Simulation summary

With LAK on r²SCAN geometries, we obtain for a Ga atom (bonded to 5 O and 1 H; to 5 O without the defect; 1.86 Å from the defect) at interstitial H (charge -1; as H on metal; nearest metals Zn at 1.7 Å, Ga at 1.9 Å, In at 3.0 Å, In at 3.3 Å and Zn at 3.4 Å) in amorphous InGaZnO4 (remark: such values missed their lab check; a learned potential made the glass; usually not the lowest form at this charge) a quadrupole coupling C_Q of ⁷¹Ga of 16.7 MHz.
With HSE06 on r²SCAN geometries, we obtain for a Ga atom (bonded to 4 O; 3.52 Å from the defect) at an O vacancy (charge +2; the missing O was bonded to 2 In and 1 Ga; nearest metals Ga at 2.0 Å, In at 2.0 Å, In at 2.9 Å, In at 3.4 Å and Ga at 3.5 Å) in a-In–Ga–Zn–O with cation ratio In:Ga:Zn = 1:2:1 (remark: such values missed their lab check; a learned potential made the glass; includes a lasting rearrangement of the glass) a quadrupole coupling C_Q of ⁷¹Ga of 16.1 MHz.
With HSE, we obtain for migration of the copper interstitial in rock salt magnesium oxide (path: the lowest for long-range travel, charge +1) (remark: not checked against measurements) a lowest principal value of the saddle's elastic dipole less the ground state's orientation average (positive if it expands the crystal) of -11.8 eV, a middle principal value of the saddle's elastic dipole less the ground state's orientation average (positive if it expands the crystal) of 3.4 eV and a highest principal value of the saddle's elastic dipole less the ground state's orientation average (positive if it expands the crystal) of 12.0 eV.
With r²SCAN-D4/SMD//B3LYP-D4, we obtain for HF-induced Si–C bond rupture in Si(OH)₃-C(SiH₃)₃ (a molecular model of SiC or SiCO) in aqueous media (microsolvated by 3 extra waters, 1 mol/L etchant, associative route) (remark: this method missed its lab check; the change with temperature is unreliable; rough, as its top isn't a saddle) a log10 of the Eyring rate per bond in s⁻¹ (80 °C, 1 mol/L of etchant) of -2.2.
Calculations on the reaction CH3S* → CH3* + S* at a full inhibitor layer of methanethiol (bound by MeSH → CH3S* + ½ H2; 6.3 per nm²) on Ru (0001), bare (1.57 nm² surface unit cell) with transition-state theory on optB88-vdW//r²SCAN+rVV10 (remark: r2SCAN+rVV10 missed its lab check on layers' densities and losses) yield a Arrhenius activation energy of the forward reaction (250 °C) of 0.70 eV, a log10 of the rate constant of the forward reaction in s⁻¹ (250 °C) of 6.0 and a log10 of the forward rate per site in s⁻¹, ignoring the reverse reaction (250 °C) of 6.0.
With ωB97M-V//ωB97X-D3(BJ), we obtain for gaseous WCp(CO)2(NO)⁻ (anion of: dicarbonyl(cyclopentadienyl)(nitrosyl)tungsten) a ground-state spin multiplicity of 2.
With GGA-PBEsol, we obtain for polar orthorhombic (Pca21) Hf0.5Zr0.5O2 with Ga on 6.25% of the cation sites and compensating vacancies on 1.56% of the O sites (clamped to the polar phase's (001) plane at +3% biaxial strain, in its own lowest orientation, one quasi-random Hf15Zr15Ga2O63 cell) (remark: not checked against measurements) a shortest edge of the pseudocubic cell of 4.935 Å, a middle edge of the pseudocubic cell of 5.174 Å and a longest edge of the pseudocubic cell of 5.392 Å.
With DD-RSH-CAM, we obtain for Ag on Al's site in CuAu-ordered GaAlAs2 in P-4m2 (an ordered alloy) (remark: may be too deep) a zero phonon line (electron capture at charge -1) of 1.14 eV, a relaxation energy (electron capture at charge -1) of 0.14 eV, a mean phonon energy (electron capture at charge -1) of 33 meV, a lower bound on the Huang Rhys factor (electron capture at charge -1) of 4.2, a classical barrier to nonradiative capture (electron capture at charge -1) of 1.85 eV and an emission peak if radiative (electron capture at charge -1) of 1.00 eV.